Calculated properties

With r2SCAN, we obtain for rhombohedral MgSnSe₂ (space group R3̄m, no. 166) a B_0 of 60 GPa.
With PBEsol, we obtain for trigonal MgZn₅Se₆ (space group P3m1, no. 156) a volume of 23.0 Å³/atom.